Calculated properties

borophosphosilicate glass with three B and two P to 14 Si (modelled as Si28B6P4O75), reaction B-O + HF → B-F + H-O of one molecule with one B-O bond, at one 1.37 Å bond picked for a low transition state, with the attacked B bonded to 3 O, and the leaving O to 1 B and 1 Si at an angle of 127° to the bond, before the molecule comes; r2SCAN+rVV10 (remark: the glass is a bond-switching model); atoms-in-molecules (AIM) charge on the B undergoing attack 2.43 e; Bader charge q(O) of the leaving atom -1.62 e